Calculated properties

## C₇H₄BrNO in P2₁, #4
HSE06+D3 results
calculated bandgap energy: 3.63 eV